Simulation summary

formula & case & functional & remark & defect level (+1/0) above EV of a-InGa3Zn2O8 [eV] \\
\hline
carbon on the oxygen site with added hydrogen near the interface of a-Al2O3 on a-InGa3Zn2O8 & z = 1.8 Å into amorphous InGa3Zn2O8, with z = 0 at interface 1 & TASK & one site in one model; a metastable level in HSE06; the glass itself may hold the carrier; includes a wider rearrangement of the stack; its depth differs with its charge; the same calculation in HSE06 missed its lab check & 1.75 \\